Computed values

LaLuTa2O8 (C2), -1.2% isotropic strain within the (100) plane
functional: HSE06@PBE
computed lowest direct bandgap: 5.963 eV

La2O3 (P-3m1), cell parameters taken from Y2O3
functional: PBE
computed lowest direct bandgap: 3.828 eV
experimental value: La2O3 (C-form, Ia-3): optical gap 5.6 eV (film, onset of strong absorption, UV absorption edge)